Relaxed structures from a DFT study of interstitial N at the Si core of the Lomer edge dislocation in SiC (F-43m)

They can include metastable forms and reference structures, such as a clean host or a free molecule. Learned potentials proposed many of the starting structures, and made any amorphous part.

The defect in the dipole's cell (C280NSi280, charge +3), relaxed in r2SCAN:
561
Lattice="15.3561 -15.482 -1.5404 15.3562 15.482 1.5401 0 0 12.3218" pbc="T T T"
Si 15.266 -13.833 0
C 13.895 -12.65 0
C 16.919 -12.723 0
Si 15.741 -9.395 0
Si 18.823 -9.439 0
Si 12.734 -9.318 0
Si 9.728 -9.206 0
C 20.436 -8.354 0
C 14.275 -8.262 0
C 17.315 -8.307 0
C 8.188 -8.19 0
C 11.269 -8.203 0
Si 6.648 -5.165 0
Si 9.725 -5.164 0
Si 12.738 -5.076 0
Si 15.743 -4.998 -0.001
Si 18.829 -4.95 0
Si 21.97 -4.871 0
Si 25.118 -4.87 0
C 8.187 -4.17 0
C 5.173 -4.061 -0.001
C 11.196 -4.054 0
C 14.174 -3.915 -0.003
C 17.225 -3.868 -0.001
C 20.345 -3.793 0
C 26.741 -3.792 0
C 23.543 -3.692 0
Si 6.997 -1.057 0.001
Si 9.345 -1.039 0.008
Si 4.072 -0.752 -0.025
Si 12.286 -0.74 -0.019
Si 1.071 -0.608 -0.002
Si 15.3 -0.607 -0.004
Si 18.38 -0.523 -0.001
Si 28.705 -0.523 -0.001
Si 21.559 -0.364 0
Si 25.527 -0.364 0
C 15.035 -14.915 1.541
Si 14.061 -11.564 1.541
Si 17.101 -11.634 1.544
C 18.757 -10.561 1.539
C 15.657 -10.487 1.541
C 12.673 -10.37 1.541
Si 8.188 -7.183 1.541
Si 11.272 -7.187 1.541
Si 14.287 -7.197 1.541
Si 17.327 -7.194 1.541
Si 20.436 -7.193 1.542
Si 23.546 -7.183 1.545
C 6.641 -6.172 1.541
C 9.734 -6.171 1.541
C 12.778 -6.115 1.541
C 15.792 -6.086 1.54
C 18.872 -6.078 1.54
C 21.99 -6.033 1.541
Si 8.184 -3.181 1.541
Si 5.232 -3.033 1.541
Si 11.128 -3.026 1.54
Si 14.071 -2.848 1.541
Si 17.119 -2.771 1.541
Si 20.268 -2.667 1.541
Si 26.818 -2.667 1.541
Si 23.543 -2.533 1.541
C 6.761 -2.052 1.54
C 9.6 -2.038 1.541
C 3.889 -1.792 1.541
C 12.469 -1.78 1.541
C 15.485 -1.684 1.541
C 18.574 -1.618 1.54
C 28.509 -1.618 1.54
C 21.779 -1.481 1.54
C 25.306 -1.482 1.54
Si 5.772 1.194 1.54
Si 10.692 1.229 1.541
Si 2.921 1.554 1.54
Si 13.473 1.553 1.541
Si 16.467 1.651 1.54
C 7.559 1.821 1.54
Si 19.458 1.756 1.541
Si 27.63 1.755 1.54
Si 22.258 2.087 1.54
Si 24.829 2.087 1.54
C 4.682 2.651 1.54
N 8.322 2.741 1.543
C 11.688 2.699 1.541
C 14.815 2.767 1.541
C 17.837 2.833 1.541
C 20.708 3.052 1.541
C 26.38 3.052 1.54
C 23.544 3.325 1.541
Si 6.629 5.987 1.54
Si 9.768 6.007 1.541
Si 12.918 6.053 1.54
Si 15.993 6.089 1.541
Si 19 6.165 1.54
Si 22.005 6.276 1.54
C 8.193 7.127 1.54
C 11.31 7.143 1.54
C 14.422 7.18 1.54
C 17.459 7.22 1.54
C 20.464 7.279 1.54
Si 18.988 10.403 1.539
Si 12.903 10.535 1.54
Si 15.986 10.483 1.539
C 14.504 11.615 1.539
C 17.551 11.561 1.537
Si 15.288 -13.828 3.081
C 13.905 -12.652 3.081
C 16.949 -12.727 3.08
Si 15.741 -9.396 3.082
Si 18.82 -9.439 3.084
Si 12.734 -9.318 3.082
Si 9.728 -9.206 3.081
C 14.274 -8.262 3.081
C 17.313 -8.306 3.081
C 20.429 -8.349 3.082
C 8.188 -8.19 3.081
C 11.269 -8.203 3.081
Si 6.647 -5.165 3.082
Si 9.725 -5.164 3.081
Si 12.738 -5.076 3.082
Si 15.743 -4.998 3.082
Si 18.829 -4.95 3.082
Si 21.969 -4.871 3.083
Si 25.118 -4.87 3.083
C 8.187 -4.17 3.081
C 5.173 -4.061 3.082
C 11.196 -4.054 3.081
C 14.174 -3.915 3.084
C 17.225 -3.867 3.082
C 20.345 -3.793 3.081
C 26.741 -3.792 3.082
C 23.543 -3.692 3.081
Si 6.997 -1.057 3.08
Si 9.345 -1.039 3.073
Si 4.073 -0.752 3.106
Si 12.286 -0.74 3.1
Si 1.071 -0.608 3.084
Si 15.3 -0.607 3.085
Si 18.379 -0.523 3.082
Si 28.705 -0.523 3.081
Si 21.559 -0.364 3.081
Si 25.527 -0.364 3.081
C 5.755 0.284 3.124
C 10.548 0.344 3.104
C 2.741 0.487 3.085
C 13.62 0.496 3.087
C 16.69 0.57 3.082
C 19.775 0.671 3.081
C 27.31 0.671 3.081
C 22.727 1.071 3.081
C 24.359 1.071 3.081
Si 4.873 3.753 3.094
Si 11.515 3.779 3.107
Si 14.635 3.855 3.087
Si 17.673 3.919 3.082
Si 20.615 4.102 3.081
Si 26.473 4.102 3.081
Si 23.544 4.289 3.081
C 6.602 4.8 3.083
C 9.812 4.831 3.088
C 12.988 4.934 3.083
C 16.079 4.998 3.081
C 19.06 5.112 3.081
C 22.016 5.274 3.081
C 25.073 5.274 3.081
Si 11.301 8.298 3.083
Si 14.407 8.291 3.082
Si 17.444 8.285 3.081
Si 20.46 8.295 3.081
C 12.863 9.409 3.081
C 15.939 9.396 3.081
C 18.952 9.364 3.081
C 9.743 9.451 3.082
Si 17.652 12.63 3.081
Si 14.609 12.711 3.081
C 16.237 13.794 3.081
Si 8.227 3.819 3.298
C 15.054 -14.911 4.621
Si 14.064 -11.565 4.621
Si 17.109 -11.633 4.623
C 18.756 -10.562 4.621
C 15.659 -10.489 4.621
C 12.674 -10.372 4.621
Si 8.188 -7.183 4.622
Si 11.271 -7.187 4.622
Si 14.286 -7.196 4.622
Si 17.326 -7.194 4.622
Si 20.434 -7.194 4.626
Si 23.544 -7.187 4.628
C 6.642 -6.172 4.622
C 9.734 -6.171 4.622
C 12.777 -6.115 4.622
C 15.791 -6.086 4.622
C 18.87 -6.077 4.622
C 21.989 -6.033 4.623
Si 8.187 -3.175 4.622
Si 5.239 -3.03 4.624
Si 11.124 -3.02 4.622
Si 14.065 -2.842 4.628
Si 17.115 -2.768 4.623
Si 20.266 -2.666 4.622
Si 26.82 -2.665 4.622
Si 23.543 -2.532 4.622
C 6.765 -2.049 4.623
C 9.6 -2.033 4.615
C 3.895 -1.793 4.64
C 12.464 -1.778 4.636
C 15.481 -1.682 4.625
C 18.57 -1.616 4.622
C 28.513 -1.617 4.622
C 21.777 -1.481 4.621
C 25.308 -1.481 4.621
Si 6.135 1.406 4.62
Si 10.191 1.454 4.625
Si 2.999 1.579 4.623
Si 13.365 1.592 4.628
Si 16.44 1.657 4.622
Si 19.45 1.757 4.621
Si 27.636 1.757 4.621
Si 22.257 2.087 4.621
Si 24.83 2.087 4.621
C 8.232 2.44 4.582
C 4.747 2.653 4.621
C 11.624 2.663 4.621
C 14.779 2.758 4.62
C 17.825 2.831 4.621
C 20.704 3.051 4.621
C 26.383 3.051 4.621
C 23.544 3.325 4.621
Si 6.613 5.985 4.648
Si 12.919 6.052 4.628
Si 15.993 6.089 4.623
Si 18.999 6.164 4.622
Si 22.004 6.276 4.621
C 8.191 7.123 4.626
C 11.312 7.145 4.626
C 14.423 7.181 4.622
C 17.458 7.22 4.622
C 20.463 7.279 4.621
Si 18.988 10.403 4.622
Si 12.903 10.536 4.623
Si 15.986 10.483 4.623
C 14.504 11.615 4.622
C 17.551 11.561 4.624
Si 9.776 6.001 4.654
Si 15.298 -13.825 6.161
C 13.91 -12.653 6.161
C 16.96 -12.728 6.161
Si 15.742 -9.397 6.161
Si 18.822 -9.44 6.161
Si 12.734 -9.319 6.161
Si 9.728 -9.207 6.161
C 20.432 -8.354 6.161
C 14.274 -8.263 6.161
C 17.313 -8.307 6.161
C 8.188 -8.191 6.161
C 11.269 -8.204 6.161
Si 6.65 -5.163 6.162
Si 9.725 -5.162 6.162
Si 12.735 -5.073 6.162
Si 15.74 -4.996 6.163
Si 18.826 -4.948 6.162
Si 21.968 -4.87 6.162
Si 25.119 -4.869 6.162
C 8.188 -4.168 6.162
C 5.176 -4.061 6.163
C 11.194 -4.052 6.162
C 14.171 -3.913 6.166
C 17.222 -3.866 6.163
C 20.343 -3.792 6.162
C 26.743 -3.79 6.162
C 23.543 -3.691 6.161
Si 7.032 -1.041 6.163
Si 9.334 -1.03 6.162
Si 4.147 -0.698 6.166
Si 12.213 -0.682 6.165
Si 1.1 -0.596 6.163
Si 15.269 -0.591 6.163
Si 18.368 -0.519 6.162
Si 28.716 -0.52 6.161
Si 21.556 -0.363 6.161
Si 25.53 -0.363 6.161
C 5.884 0.372 6.163
C 10.478 0.387 6.156
C 2.783 0.505 6.162
C 13.586 0.512 6.162
C 16.674 0.573 6.161
C 19.768 0.672 6.161
C 27.318 0.672 6.161
C 22.726 1.07 6.161
C 24.36 1.07 6.161
Si 8.196 3.599 6.18
Si 4.892 3.764 6.167
Si 11.486 3.773 6.169
Si 14.622 3.853 6.163
Si 17.667 3.919 6.162
Si 20.613 4.101 6.161
Si 26.475 4.101 6.161
Si 23.544 4.289 6.161
C 6.596 4.784 6.16
C 9.788 4.795 6.163
C 12.979 4.926 6.162
C 16.073 4.994 6.161
C 19.058 5.11 6.161
C 22.015 5.273 6.161
C 25.073 5.273 6.161
Si 11.301 8.296 6.168
Si 14.407 8.291 6.164
Si 17.444 8.285 6.162
Si 20.46 8.295 6.162
C 12.864 9.409 6.163
C 15.94 9.396 6.163
C 18.953 9.363 6.162
C 9.743 9.451 6.163
Si 17.658 12.633 6.17
Si 14.614 12.714 6.163
C 16.245 13.797 6.165
C 15.054 -14.911 7.701
Si 14.064 -11.565 7.701
Si 17.109 -11.633 7.7
C 18.756 -10.562 7.702
C 15.659 -10.489 7.701
C 12.674 -10.372 7.701
Si 8.188 -7.184 7.701
Si 11.271 -7.187 7.701
Si 14.285 -7.196 7.701
Si 17.326 -7.195 7.701
Si 20.434 -7.194 7.697
Si 23.544 -7.187 7.694
C 6.643 -6.172 7.701
C 9.734 -6.171 7.701
C 12.775 -6.115 7.701
C 15.791 -6.087 7.701
C 18.869 -6.077 7.701
C 21.989 -6.033 7.7
Si 8.187 -3.17 7.702
Si 5.245 -3.023 7.702
Si 11.124 -3.014 7.701
Si 14.051 -2.828 7.701
Si 17.108 -2.764 7.702
Si 20.263 -2.665 7.701
Si 26.823 -2.664 7.701
Si 23.543 -2.532 7.701
C 6.765 -2.045 7.701
C 9.604 -2.036 7.702
C 3.918 -1.77 7.702
C 12.448 -1.758 7.702
C 15.472 -1.675 7.702
C 18.566 -1.615 7.701
C 28.519 -1.615 7.701
C 21.775 -1.48 7.701
C 25.31 -1.48 7.701
Si 6.215 1.435 7.701
Si 10.153 1.443 7.702
Si 3.027 1.59 7.702
Si 13.344 1.597 7.701
Si 16.431 1.659 7.702
Si 19.447 1.758 7.701
Si 27.64 1.757 7.701
Si 22.256 2.087 7.701
Si 24.831 2.087 7.701
C 8.193 2.409 7.702
C 4.773 2.654 7.701
C 11.602 2.66 7.702
C 14.77 2.757 7.702
C 17.821 2.83 7.701
C 20.703 3.05 7.701
C 26.384 3.05 7.701
C 23.544 3.324 7.701
Si 6.62 5.959 7.702
Si 9.762 5.968 7.702
Si 12.912 6.048 7.702
Si 15.99 6.087 7.702
Si 18.998 6.164 7.702
Si 22.004 6.275 7.701
C 8.188 7.115 7.702
C 11.303 7.136 7.702
C 14.42 7.178 7.702
C 17.457 7.218 7.702
C 20.463 7.278 7.702
Si 18.992 10.404 7.703
Si 12.905 10.537 7.702
Si 15.989 10.484 7.704
C 14.508 11.617 7.703
C 17.555 11.562 7.707
Si 15.288 -13.828 9.241
C 13.905 -12.652 9.242
C 16.949 -12.728 9.242
Si 15.741 -9.396 9.24
Si 18.82 -9.44 9.238
Si 12.733 -9.318 9.241
Si 9.728 -9.207 9.241
C 14.274 -8.262 9.241
C 17.313 -8.307 9.242
C 20.429 -8.349 9.24
C 8.188 -8.191 9.241
C 11.269 -8.204 9.241
Si 6.65 -5.163 9.241
Si 9.725 -5.162 9.241
Si 12.735 -5.073 9.241
Si 15.74 -4.996 9.239
Si 18.827 -4.949 9.24
Si 21.968 -4.871 9.24
Si 25.119 -4.87 9.239
C 8.188 -4.168 9.241
C 5.176 -4.061 9.24
C 11.194 -4.052 9.241
C 14.171 -3.913 9.237
C 17.222 -3.866 9.24
C 20.344 -3.792 9.241
C 26.743 -3.791 9.241
C 23.543 -3.691 9.241
Si 7.032 -1.041 9.24
Si 9.334 -1.03 9.242
Si 4.147 -0.698 9.237
Si 12.213 -0.682 9.238
Si 1.1 -0.596 9.241
Si 15.27 -0.591 9.24
Si 18.369 -0.519 9.241
Si 28.716 -0.52 9.241
Si 21.556 -0.363 9.241
Si 25.53 -0.363 9.241
C 5.884 0.372 9.239
C 10.478 0.387 9.247
C 2.783 0.505 9.241
C 13.586 0.512 9.241
C 16.674 0.573 9.242
C 19.768 0.672 9.242
C 27.318 0.672 9.241
C 22.726 1.07 9.242
C 24.36 1.07 9.242
Si 8.195 3.599 9.223
Si 4.892 3.764 9.236
Si 11.486 3.773 9.234
Si 14.622 3.852 9.239
Si 17.667 3.918 9.241
Si 20.613 4.101 9.241
Si 26.475 4.101 9.241
Si 23.544 4.288 9.242
C 6.596 4.784 9.243
C 9.788 4.795 9.24
C 12.979 4.926 9.241
C 16.073 4.994 9.242
C 19.058 5.11 9.241
C 22.015 5.272 9.242
C 25.073 5.272 9.241
Si 11.301 8.296 9.235
Si 14.407 8.29 9.24
Si 17.445 8.284 9.241
Si 20.461 8.295 9.241
C 12.864 9.409 9.24
C 15.939 9.393 9.241
C 18.954 9.363 9.241
C 9.743 9.451 9.24
Si 17.673 12.646 9.242
Si 14.621 12.717 9.242
C 16.255 13.803 9.242
Si 9.776 6.001 10.749
C 15.035 -14.915 10.781
Si 14.061 -11.564 10.781
Si 17.1 -11.634 10.778
C 18.757 -10.561 10.783
C 15.657 -10.487 10.781
C 12.673 -10.371 10.782
Si 8.188 -7.183 10.781
Si 11.271 -7.187 10.781
Si 14.286 -7.196 10.781
Si 17.327 -7.194 10.781
Si 20.436 -7.193 10.78
Si 23.546 -7.183 10.777
C 6.642 -6.172 10.781
C 9.734 -6.171 10.781
C 12.777 -6.115 10.781
C 15.792 -6.086 10.78
C 18.871 -6.078 10.781
C 21.99 -6.033 10.781
Si 8.187 -3.175 10.781
Si 5.239 -3.03 10.779
Si 11.124 -3.02 10.781
Si 14.065 -2.842 10.775
Si 17.115 -2.768 10.779
Si 20.266 -2.667 10.781
Si 26.82 -2.666 10.781
Si 23.543 -2.532 10.781
C 6.765 -2.05 10.78
C 9.6 -2.033 10.788
C 3.895 -1.794 10.763
C 12.464 -1.778 10.767
C 15.481 -1.682 10.778
C 18.571 -1.617 10.781
C 28.513 -1.617 10.781
C 21.777 -1.481 10.781
C 25.308 -1.481 10.781
Si 6.135 1.406 10.783
Si 10.191 1.454 10.778
Si 2.999 1.579 10.779
Si 13.365 1.592 10.776
Si 16.44 1.657 10.78
Si 19.45 1.757 10.782
Si 27.636 1.757 10.782
Si 22.257 2.087 10.782
Si 24.83 2.087 10.782
C 8.232 2.439 10.822
C 4.747 2.653 10.782
C 11.624 2.663 10.782
C 14.779 2.758 10.783
C 17.825 2.831 10.782
C 20.704 3.051 10.782
C 26.383 3.051 10.782
C 23.544 3.325 10.782
Si 6.613 5.985 10.755
Si 12.919 6.051 10.775
Si 15.993 6.088 10.78
Si 19 6.164 10.781
Si 22.005 6.276 10.781
C 8.191 7.123 10.777
C 11.312 7.144 10.777
C 14.423 7.18 10.781
C 17.459 7.219 10.781
C 20.464 7.278 10.781
Si 18.992 10.404 10.78
Si 12.905 10.536 10.78
Si 15.988 10.484 10.779
C 14.507 11.616 10.78
C 17.554 11.561 10.776
Si 8.227 3.819 12.104
C 5.754 0.284 12.279
C 10.548 0.344 12.299
C 2.74 0.487 12.318
C 13.62 0.496 12.316
C 16.69 0.57 12.321
C 19.775 0.671 12.322
C 27.31 0.671 12.322
C 22.727 1.071 12.322
C 24.359 1.07 12.322
Si 4.872 3.752 12.309
Si 11.515 3.779 12.296
Si 14.635 3.855 12.316
Si 17.673 3.919 12.321
Si 20.615 4.102 12.322
Si 26.473 4.102 12.322
Si 23.544 4.289 12.322
C 6.602 4.8 12.32
C 9.812 4.83 12.315
C 12.987 4.933 12.321
C 16.079 4.997 12.322
C 19.06 5.112 12.322
C 22.016 5.273 12.322
C 25.073 5.273 12.322
Si 11.302 8.298 12.319
Si 14.407 8.291 12.321
Si 17.445 8.285 12.321
Si 20.461 8.295 12.321
C 12.864 9.409 12.321
C 15.94 9.395 12.32
C 18.953 9.363 12.321
C 9.744 9.451 12.321
Si 17.658 12.632 12.313
Si 14.614 12.714 12.32
C 16.244 13.796 12.318
